HSE06 ΔSCF on r²SCAN+rVV10 geometries gives a surface N atom (bonded to H and 2 Si; 0.3 Å below the adsorbate-free surface's top heavy atom) beside reacted HCl (split into Cl (on Si) and H (on N)) on clean β-Si3N4(0001) surface (coverage 0.67 × 10¹⁴ cm⁻²) (remark: its lab check passed, but had no case like this; the surface is metastable, as it has a lower form; other products may be lower) a core-level N 1s binding energy (from the vacuum level of the adsorbate-free surface, calibrated to one measured line) of 403.56 eV and a core-level N 1s binding-energy shift (relative to the substrate's own line) of 0.90 eV.
HSE06 ΔSCF on r²SCAN+rVV10 geometries predicts that a surface N atom (bonded to 3 Al, and to Zr of the adsorbate; level with the adsorbate-free surface's top heavy atom; one of 2 alike) beside intact adsorbed ZrCl4 on clean AlN(10-10) surface (coverage 1.08 × 10¹⁴ cm⁻²) (remark: its lab check passed, but had no case like this) has a core-level N 1s binding energy (from the vacuum level of the adsorbate-free surface, calibrated to one measured line) of 401.49 eV and a core-level N 1s binding-energy shift (relative to the substrate's own line) of 0.36 eV.
PBEsol ΔSCF on r²SCAN+rVV10 geometries predicts that an N atom (in C8H22MoN4; bonded to 2 C and Mo, and to W of the surface; N-C 1.45 to 1.47 Å, N-Mo 2.20 Å, N-surface W 2.12 Å) of reacted Mo(NMe2)4 (split into C8H22MoN4 (on W) and 2 × H (on W)) on W(110) (clean surface) (coverage 0.88 × 10¹⁴ cm⁻²) (remark: its lab check passed, but had no case like this; other products may be lower) has a core-level N 1s binding energy (from the Fermi level, calibrated to one measured line) of 398.88 eV.
PBEsol ΔSCF on r²SCAN+rVV10 geometries predicts that an N atom (bonded to 2 C, and to Si of the surface) of intact adsorbed pyridine on α-cristobalite SiO2(101) with 4.9 F per nm² (coverage 0.61 per nm²) (remark: its lab check passed, but had no case like this) has a core-level N 1s binding energy (from the vacuum level of the adsorbate-free surface, calibrated to one measured line) of 406.39 eV.